{"formula": "P-3m1 HfS2 doped with 6.2×10^20 cm^-3 Ta on Hf sites (4.17% substitution)", "case": "bulk layered crystal, periodic array of neutral dopants, at the undoped r2SCAN+rVV10 lattice, site symmetry -3m", "xc": "r2SCAN+rVV10", "remark": "not checked against measurements; another form is close in energy, and other methods may prefer it", "strain normal to the c axis if the cell were allowed to relax [%]": -0.283, "(Δa/a)/N_dopant [Å³]": -2.96, "calculated lattice-strain component of ΔEg upon doping [eV]": -0.019}